Within DFT-LDA, Ti2NbB4 (Immm, orthorhombic) (remark: doubtful: it includes the strain energy of another functional's geometry) is found to have a formation enthalpy of -1.00 eV atom⁻¹.

Zr substituting for Y in YIr2Si2 (Cmme) (1 in 6) was studied in PET-MAD-S 1.6 (machine-learned potential), where its energy of substitution equals 0.75 eV.

Within HSE06 hybrid DFT, Hf4GaSnN2 (P-6m2, hexagonal) is found to have a theoretical E_gap of 0.00 eV.

gamma-PbGe4O9 was studied in HSE06 hybrid DFT, where its theoretical largest eigenvalue gap in the neighborhood of the Fermi level equals 5.332 eV and its theoretical E_gap (HOMO-LUMO) equals 5.332 eV.